Computed values

With PBEsol, we obtain for tetragonal KLiTe (space group P4/nmm) (remark: doubtful) a directional harmonic mean hole mass ⟨1/m$_h$*⟩⁻¹ of 0.610 m_e.
Calculations on orthorhombic Fr$_2$Te$_3$ (space group Cmc2$_1$) with HSE12 (remark: doubtful) yield a directional harmonic mean hole mass ⟨1/m$_h$*⟩⁻¹ of 1.562 m_e.
With r2SCAN+D3(BJ), we obtain for a 2D slab of rhombohedral InSbO$_3$ (space group R$\bar{3}$) (1L nanosheet) a directional harmonic mean hole mass ⟨1/m$_h$*⟩⁻¹ of 1.925 m_e.
With rVV10, we obtain for a 2D slab of monoclinic ordered HfS$_{0.5}$Se$_{1.5}$ (space group P2$_1$/m) (2 layers thick) a directional harmonic mean hole mass ⟨1/m$_h$*⟩⁻¹ of 0.196 m_e.